Simulation summary

Calculations on Al3Li2Cs2Cl13 in P1 with r²SCAN+rVV10 yield an E_form of -2.05 eV atom⁻¹.
Calculations on Tl4TeO5 in P41 with r²SCAN+rVV10 yield an E_form of -0.99 eV atom⁻¹.
With DFT (PBE), we obtain for FeGaCrO6 in I212121 an E_form of -1.47 eV atom⁻¹.
Calculations on RhOs2Pa3P3 in I4_1md with DFT (r2SCAN) yield an E_form of -1.03 eV atom⁻¹.
Calculations on Tl3LiBr6 in P-3m1 with r²SCAN+rVV10 yield an E_form of -0.94 eV atom⁻¹.
Calculations on V3La2O9 in P4/mmm with DFT (r2SCAN) yield an E_form of -3.10 eV atom⁻¹.
With DFT (r2SCAN), we obtain for SrYbGa4H4 in P-3m1 an E_form of -0.48 eV atom⁻¹.
Calculations on GaNbBr8 in Pmmn with r²SCAN+rVV10 yield an E_form of -0.97 eV atom⁻¹.